SevenNet-l3i5 (machine-learned potential) run on cubic zirconium mononitride, [110] axis strained by -2.4%, remaining dimensions unchanged finished: energy relative to the unstrained cell = 9.166 meV/atom, uniaxial stress, positive in tension = -10.25 GPa
r2SCAN meta-GGA run on CdHgSTe (space group #160), (0001)-plane biaxial strain: +3% finished: energy relative to the unstrained cell = 12.40 meV/atom, mean in-plane stress, positive in tension = 2.092 GPa
MACE-MPA-0+D3(BJ) (machine-learned potential) run on InGa₇PAs₇ (space group #8), (001)-plane biaxial strain: +2% finished: energy relative to the unstrained cell = 6.900 meV/atom, mean in-plane stress, positive in tension = 2.308 GPa
PET-OMat-S (machine-learned potential) run on TiAl3-type VPt₃, uniaxial [110] strain of -3% finished: energy relative to the unstrained cell = 14.40 meV/atom, uniaxial stress, positive in tension = -11.15 GPa
DFT (PBE) run on TaWTiN₃ (space group #8), uniaxial [010] strain of +1% finished: energy relative to the unstrained cell = 1.574 meV/atom, uniaxial stress, positive in tension = 5.263 GPa
PET-OMat-S (machine-learned potential) run on CaSnPbCl₆ (space group #149), (0001)-plane biaxial strain: -1.2% finished: energy relative to the unstrained cell = 1.004 meV/atom, mean in-plane stress, positive in tension = -0.404 GPa
DFT-LDA run on SnSi₂CGe₂ (space group #156), +2% biaxial strain in (0001), no Poisson relaxation finished: energy relative to the unstrained cell = 10.94 meV/atom, mean in-plane stress, positive in tension = 4.475 GPa
Tersoff (force field) run on SiGe (space group Imm2), +0.5% biaxial strain in the (010) plane finished: energy relative to the unstrained cell = 0.630 meV/atom, mean in-plane stress, positive in tension = 0.941 GPa
PET-OMat-S (machine-learned potential) run on molybdenum(IV) sulfide, free-standing 2D crystal, +1% in-plane biaxial strain finished: energy relative to the unstrained cell = 2.099 meV/atom, mean in-plane stress, positive in tension = 1.070 N/m
PET-MAD-S 1.6 (machine-learned potential) run on ordered Mg₀.₅Zn₀.₅O (space group #12), (001)-plane biaxial strain: +3% finished: energy relative to the unstrained cell = 15.18 meV/atom, mean in-plane stress, positive in tension = 7.929 GPa
GFN1-xTB (tight binding) run on W2SSe3, sheet, +0.5% biaxial strain in its plane finished: energy relative to the unstrained cell = 0.642 meV/atom, mean in-plane stress, positive in tension = 0.685 N/m
DFT (PBE) run on CsSnClIBr (space group #123), uniaxial [100] strain of -2.4% (remark: doubtful) finished: energy relative to the unstrained cell = 3.276 meV/atom
PET-OMat-S+D3(BJ) (machine-learned potential) run on Sc2GaIn3N6 (space group Cm), -1% biaxial strain in the (100) plane finished: energy relative to the unstrained cell = 2.303 meV/atom, mean in-plane stress, positive in tension = -3.243 GPa
rev-vdW-DF2 run on WO2F2 (space group Pmc21), +2% biaxial strain in the (100) plane finished: energy relative to the unstrained cell = 6.687 meV/atom, mean in-plane stress, positive in tension = 2.850 GPa
PET-OMat-S (machine-learned potential) run on umangite (Cu₃Se₂), +6.75% shear, axes [001] and [110] finished: energy relative to the unstrained cell = 6.654 meV/atom, shear stress = 1.726 GPa
EAM (force field) run on W₃Ta₅ (space group #10), +3% shear, axes [001] and [010] finished: energy relative to the unstrained cell = 4.206 meV/atom, shear stress = 2.619 GPa
PBEsol+D3 run on Si₂GeO₆ (space group #21), uniaxial [100] strain of -2% finished: energy relative to the unstrained cell = 1.804 meV/atom, uniaxial stress, positive in tension = -1.920 GPa
DFT (PBEsol) run on PbBiO₂Cl (space group #63), (100)-plane biaxial strain: -1% finished: energy relative to the unstrained cell = 1.771 meV/atom, mean in-plane stress, positive in tension = -1.262 GPa
SevenNet-0 (machine-learned potential) run on ordered Sn₀.₂₅Si₀.₇₅ (space group #51), uniaxial [010] strain of +1.5% finished: energy relative to the unstrained cell = 1.241 meV/atom, uniaxial stress, positive in tension = 1.142 GPa
LAK run on titania (space group #227), (001)-plane biaxial strain: -1.2% finished: energy relative to the unstrained cell = 1.600 meV/atom, mean in-plane stress, positive in tension = -0.807 GPa
PBE+D3(BJ) run on TeSe (space group #154), (0001)-plane biaxial strain: -0.8% finished: energy relative to the unstrained cell = 0.518 meV/atom, mean in-plane stress, positive in tension = -0.342 GPa
PET-OMat-S (machine-learned potential) run on Pt₂Ni₂GeSi₃ (space group #6), (010)-plane biaxial strain: -2% finished: energy relative to the unstrained cell = 6.320 meV/atom, mean in-plane stress, positive in tension = -3.600 GPa
MACE-MPA-0 (machine-learned potential) run on beta-MnO2 (space group P42/mnm), -1% biaxial strain in the (100) plane finished: energy relative to the unstrained cell = 1.421 meV/atom, mean in-plane stress, positive in tension = -2.205 GPa
MACE-MPA-0 (machine-learned potential) run on FeNiB2 (space group Amm2), -1.5% biaxial strain in the (001) plane finished: energy relative to the unstrained cell = 4.384 meV/atom, mean in-plane stress, positive in tension = -6.141 GPa